When half-Heusler CoSbTa is calculated with DFT (r2SCAN), the magnetization M is 0.00 μB per atom.
We ran hybrid DFT (HSE06) on rhombohedral KNbO3 [R3m] and found that its computed Eg (direct) is 4.62 eV.
When Cs3Co2O5 [P21/m] is calculated with r2SCAN+U, the ΔHf is -1.38 eV/atom.
We ran DFT (PBE) on marcasite-type OsP2 [Pnnm] and found that its ρ_calc is 9.34 g cm⁻³, its energy relative to competing phases is -118 meV per atom and its cohesive energy (E_coh) is 5.66 eV/atom. Measurements on it find a density of 9.531 g/cm³ (300 K).